monoclinic Sr₂IrCd (Cm) by r²SCAN → theoretical band gap Eg 0.0 eV